First-principles data

Pt3Se8Zr, 2D form by GFN1-xTB (tight binding) (remark: doubtful: the cell and its end members may not have kept one structure) → E_mix (reference: PtSe2 and ZrSe2 sheets of the same type) -105.8 meV/atom